DFT results

| Compound | Symmetry | Theory | Remark | Formation energy referenced to the Pmma phases of ZrV2WN2 and ZrV2WC2 [meV atom⁻¹] |
|---|---|---|---|---|
| Zr4V8W4C5N3 | Fmm2 | hybrid DFT (HSE06) | doubtful: it includes the strain energy of another functional's geometry | 19.88 |